DFT results

crystal  symmetry  theory  electron momentum scattering time [fs]  electron mobility μe along the most favorable axis, from full electron–phonon matrix elements [cm² V⁻¹ s⁻¹]  HSE06 electron DOS effective mass [m₀]  electron weighted mobility μw (mobility × DOS mass^(3/2)) [cm² V⁻¹ s⁻¹]  μe ∥ c in a uniaxial crystal [cm² V⁻¹ s⁻¹]  acoustic-mode share of the resistance to electron transport, to the nearest 5 percent [%]
Na2CdSiO4  I-42m  PBEsol, with HSE06's band energies  17  74  0.42  19  60  20